First-principles data

decomposition of surface-bound HCOO to surface-bound CO2 and hydrogen adatom on Rh(111) by rev-vdW-DF2 (remark: not checked against measurements) -> reaction energy (each species adsorbed separately) 0.16 eV
gaseous SF4Br, name: bromotetrafluorosulfur by CCSD(T)//ωB97X-D3(BJ) (remark: not checked against measurements; a species has a lower, rearranged form; the neutral has a lower form) -> vertical ionization energy 10.92 eV, adiabatic ionization energy (the cation is in loosely held pieces) 8.39 eV, vertical electron affinity 2.46 eV, adiabatic electron affinity 4.88 eV
GaN (P6_3mc, No. 186), WZ, [10-10] compression, other σ_ij = 0 by RPBE (remark: not checked against measurements) -> ideal compressive strength (first peak of the true stress) 34.3 GPa, engineering compressive strain at the peak stress 17.1 %
monolayer H-WTe2 on a polar monolayer of α-In2Se3, 2×2 on √3×√3 cells, rotated by 30°, the polar layer strained to fit, the polar layer's dipole towards H-WTe2, which lies on its fourfold side by HSE06 on r2SCAN+rVV10 geometries (remark: not checked against measurements) -> valence band maximum relative to the vacuum above (at K in the supercell's folded zone) -5.004 eV, share of the valence band maximum on layer 1 from the bottom 0.00 %, share of the valence band maximum on layer 2 from the bottom 100 %, conduction band minimum relative to the vacuum above (at Γ in the supercell's folded zone) -4.000 eV, share of the conduction band minimum on layer 1 from the bottom 92 %, share of the conduction band minimum on layer 2 from the bottom 8 %